First-principles data

H2FeO2 in P-3m1, sheet, 1 layer | LDA+U (remark: doubtful: the run may have ended in a false, metastable or unconverged electronic or spin state) | net moment: 0.8 μB per atom
Ni3Fe, (111) film, about 8 Å thick, with palladium in place of the outermost nickel | DFT (PBEsol) | net moment: 1.1 μB per atom
L10 NiFe, (110) facet, 8.7 Å thick layer | DFT (PBEsol) | net moment: 1.7 μB per atom
Na2CuO2 in No. 71, (010) facet, 9.1 Å thick layer | DFT (PBEsol) | net moment: 0.2 μB per atom
CoCu in No. 10 | DFT (PBEsol) | net moment: 0.8 μB per atom
MnSnCl6 in No. 146, sheet, 1-layer slab | DFT (PBE) | net moment: 0.6 μB per atom
rutile MoO2 in No. 136, (100) facet, 9.3 Å thick layer | DFT-LDA | net moment: 0.1 μB per atom
NiPt in No. 166 | DFT (PBEsol) | net moment: 0.5 μB per atom [experiment: NiPt (disordered, Fm-3m): saturation moment per atom 0.25 μB (disordered, vibrating sample magnetometer)]
K2RhF6, (10-10) film, about 10 Å thick | r2SCAN meta-GGA | net moment: 0.1 μB per atom
Co2PdNi in No. 47, (110) facet, 6.2 Å thick layer | DFT (PBE) | net moment: 1.2 μB per atom
Mn3CuC in No. 166 | DFT (PBEsol) (remark: doubtful) | net moment: 1.4 μB per atom
gupeiite (Fe3Si), (110) facet, 3.9 Å thick layer | WC | net moment: 1.7 μB per atom
CoNiCu in Imm2, (010) surface, 7.0 Å film | DFT (PBE) | net moment: 0.8 μB per atom
SrCo2As2 in I4/mmm | r2SCAN meta-GGA | net moment: 0.3 μB per atom
MnTe in P63/mmc | DFT (PBE) (remark: not the ground state) | net moment: 2.0 μB per atom
RuCoGeSi in No. 4, (001) facet, 4.7 Å thick layer | DFT (PBEsol) | net moment: 0.3 μB per atom